Computed values

Compound & Symmetry & Case & Theory & Remark & Result \\
\hline
CaCdZn2O4 & I-42m & - & HSE06 & - & theoretical minimum direct band gap 2.69 eV \\
FeB-type HfB & Pnma & (210) surface & PBEsol & - & vacuum work function 3.98 eV \\
MgAg$_{2}$GeTe$_{4}$ & I$\bar{4}$ & wavelength: 780, thickness: 2000, diameter: 20, bias: 3, gap: HSE06, bands: semilocal & HSE06, with r2SCAN's spin-orbit correction & - & theoretical energy gap of the photodiode's absorbing layer 0.95 eV \\
Ag2ZnSnS4 & I-42m & - & a photodiode's simulation (drift-diffusion, with HSE06's gap and carriers and r2SCAN's spectrum) & for evenly absorbed light, since the calculation absorbs none & photodiode cut-off frequency 3.24 GHz; saturation current density J$_{sat}$ 473.7 A/cm² \\
NiY$_{6}$Si$_{2}$S$_{14}$ & P3 & - & r2SCAN & - & formation enthalpy -1.83 eV atom⁻¹ \\
LaSb$_{3}$O$_{9}$ & Cmcm & - & QSGW & - & QSGW direct band gap 5.76 eV \\
Mn$_{3}$Na$_{2}$O$_{7}$ & P$\bar{1}$ & - & Meep, on r2SCAN+U with the gap of HSE06 & - & wire grid polarizer contrast ratio at 193 nm 26.7 dB; 193 nm transmittance as a wire-grid polarizer 28 % \\
olivine-type GaYCaO$_{4}$ & - & - & r2SCAN & - & K$_{0}$ 129 GPa \\